When Ga<sub>3</sub>Ta in #139 (r²SCAN geometry) is calculated with PBEsol + Boltzmann transport with a constant mean free path (remark: not checked against measurements), the transverse Lorentz-force magnetoresistance Δρ/ρ (mean over three axes, B × MFP = 100 T nm) is 4.4 %, the transverse Lorentz-force magnetoresistance Δρ/ρ (mean over three axes, B × MFP = 1000 T nm) is 110 %, the longitudinal orbital magnetoresistance Δρ/ρ at Bℓ = 100 T nm, averaged over three axes is 1.7 % and the longitudinal orbital magnetoresistance Δρ/ρ at Bℓ = 1000 T nm, averaged over three axes is 18 %.

When a single copper atom substituted into the iridium lattice 3.8 Å beneath the (100) face is calculated with r²SCAN+rVV10 on rescaled rev-vdW-DF2 geometries (remark: the same calculation in rev-vdW-DF2 missed its lab check on pure metals; the real surface reconstructs, unlike this one), the substitutional energy of Cu at the Ir site (μ_Cu and μ_Ir from the pure solids) is 0.45 eV.

We ran r²SCAN+rVV10 on a single layer of SnS-type SnSe (at -2% strain along the armchair axis with the other axis held, in a form with no polar shift, on the polar form's lattice) (remark: not checked against measurements) and found that its E<sub>tot</sub> w.r.t. the polar form is 41.61 meV per 4-atom cell.

We ran r²SCAN+rVV10//PBE0-D3(BJ) on the gas-phase reaction Al(CH2CHCH2)(CH3)2 → AlH(CH3)2 + CH2CCH2 (remark: the same calculation in ωB97M-V missed its lab check) and found that its enthalpy of reaction at 298 K is 183.8 kJ/mol.